DFT results

Crystal, System, Theory, Remark, Result
activated complex for hydrogen diffusion into the (210) face of TiSi terminated by silicon and titanium, "axes b < c < a, the most weakly bound atom of an adsorbed layer of 10.3 H atoms/nm² (10 per cell), with the others left on the surface, between its most stable site up to 2.15 Å deep and that 2.15 to 4.3 Å deep", rev-vdW-DF2, the saddle leads to a state with another adatom moved, "H vibrational frequency (lower of two transverse modes, frozen lattice) 963 cm⁻¹; higher frequency of the two H modes orthogonal to the reaction coordinate in a rigid host 2125 cm⁻¹"
additional H atom in a-Ta75Si25, "most stable position in a single cell, tantalum neighbors at 1.99, 2.02, 2.07 and 2.11 Å", r2SCAN, a learned potential made the glass, "lowest of the three normal-mode frequencies of hydrogen in a rigid host 939 cm⁻¹; partial-Hessian vibrational frequency (only the H atom displaced, middle of three modes) 1032 cm⁻¹; highest of the three normal-mode frequencies of hydrogen in a rigid host 1129 cm⁻¹"